Calculated properties

[r²SCAN] epsilon-Fe2N: one-dimensional r.m.s. amplitude of vibration of iron atoms at 298 K = 0.073 Å, one-dimensional r.m.s. amplitude of vibration of nitrogen atoms at 298 K = 0.072 Å
[r²SCAN] Na2CaV4O12 (space group P4/nbm): one-dimensional r.m.s. amplitude of vibration of sodium atoms at 298 K = 0.130 Å, one-dimensional r.m.s. amplitude of vibration of calcium atoms at 298 K = 0.091 Å, one-dimensional r.m.s. amplitude of vibration of vanadium atoms at 298 K = 0.085 Å, one-dimensional r.m.s. amplitude of vibration of oxygen atoms at 298 K = 0.110 Å
[r2SCAN+U] monoclinic BaMnAlF7 (space group C2/c, #15): one-dimensional r.m.s. amplitude of vibration of barium atoms at 298 K = 0.098 Å, one-dimensional r.m.s. amplitude of vibration of manganese atoms at 298 K = 0.100 Å, one-dimensional r.m.s. amplitude of vibration of aluminum atoms at 298 K = 0.084 Å, one-dimensional r.m.s. amplitude of vibration of fluorine atoms at 298 K = 0.119 Å
[r2SCAN+rVV10] La2AgGaSe5 (space group Cmc21): one-dimensional r.m.s. amplitude of vibration of silver atoms at 298 K = 0.163 Å, one-dimensional r.m.s. amplitude of vibration of lanthanum atoms at 298 K = 0.099 Å, one-dimensional r.m.s. amplitude of vibration of gallium atoms at 298 K = 0.102 Å, one-dimensional r.m.s. amplitude of vibration of selenium atoms at 298 K = 0.101 Å
[r²SCAN] tetragonal LaAu2Si2 (space group I4/mmm, #139): one-dimensional r.m.s. amplitude of vibration of lanthanum atoms at 298 K = 0.078 Å, one-dimensional r.m.s. amplitude of vibration of gold atoms at 298 K = 0.101 Å, one-dimensional r.m.s. amplitude of vibration of silicon atoms at 298 K = 0.085 Å
[r²SCAN] orthorhombic CuMgVO4 (space group Cmcm, #63): one-dimensional r.m.s. amplitude of vibration of copper atoms at 298 K = 0.148 Å, one-dimensional r.m.s. amplitude of vibration of magnesium atoms at 298 K = 0.080 Å, one-dimensional r.m.s. amplitude of vibration of vanadium atoms at 298 K = 0.067 Å, one-dimensional r.m.s. amplitude of vibration of oxygen atoms at 298 K = 0.086 Å
[r2SCAN+rVV10] tetragonal K2YbMgBi2 (space group P-4m2, #115): one-dimensional r.m.s. amplitude of vibration of potassium atoms at 298 K = 0.166 Å, one-dimensional r.m.s. amplitude of vibration of ytterbium atoms at 298 K = 0.118 Å, one-dimensional r.m.s. amplitude of vibration of magnesium atoms at 298 K = 0.130 Å, one-dimensional r.m.s. amplitude of vibration of bismuth atoms at 298 K = 0.122 Å
[r²SCAN] monoclinic Cu2(PO4)(OH) (space group P21/c, #14): one-dimensional r.m.s. amplitude of vibration of copper atoms at 298 K = 0.103 Å, one-dimensional r.m.s. amplitude of vibration of hydrogen atoms at 298 K = 0.164 Å, one-dimensional r.m.s. amplitude of vibration of phosphorus atoms at 298 K = 0.077 Å, one-dimensional r.m.s. amplitude of vibration of oxygen atoms at 298 K = 0.106 Å
[r²SCAN] tetragonal SiO2 (space group I-42d, #122): one-dimensional r.m.s. amplitude of vibration of silicon atoms at 298 K = 0.082 Å, one-dimensional r.m.s. amplitude of vibration of oxygen atoms at 298 K = 0.113 Å
[r²SCAN] monoclinic YCuS2 (space group P2/m, #10): one-dimensional r.m.s. amplitude of vibration of yttrium atoms at 298 K = 0.084 Å, one-dimensional r.m.s. amplitude of vibration of copper atoms at 298 K = 0.119 Å, one-dimensional r.m.s. amplitude of vibration of sulfur atoms at 298 K = 0.085 Å
[r2SCAN+U] BaFe2(P2O7)2 (space group P-1): one-dimensional r.m.s. amplitude of vibration of barium atoms at 298 K = 0.112 Å, one-dimensional r.m.s. amplitude of vibration of iron atoms at 298 K = 0.071 Å, one-dimensional r.m.s. amplitude of vibration of phosphorus atoms at 298 K = 0.070 Å, one-dimensional r.m.s. amplitude of vibration of oxygen atoms at 298 K = 0.092 Å
[r²SCAN] tetragonal Ta2FePtSn2 (space group I-42d, #122): one-dimensional r.m.s. amplitude of vibration of tantalum atoms at 298 K = 0.058 Å, one-dimensional r.m.s. amplitude of vibration of iron atoms at 298 K = 0.060 Å, one-dimensional r.m.s. amplitude of vibration of platinum atoms at 298 K = 0.058 Å, one-dimensional r.m.s. amplitude of vibration of tin atoms at 298 K = 0.062 Å